{"compound": "Tl3WO3F3", "space_group": "P21", "method": "PBEsol, on the structure from r2SCAN+rVV10, of the electrons alone", "refractive index n (PBEsol)": 2.088, "optical birefringence from the PBEsol functional": 0.158}
{"compound": "KAgPdO₂", "space_group": "#63", "method": "PBEsol, on the structure from HSE06, of the electrons alone", "refractive index n (PBEsol)": 2.477, "optical birefringence from the PBEsol functional": 0.694}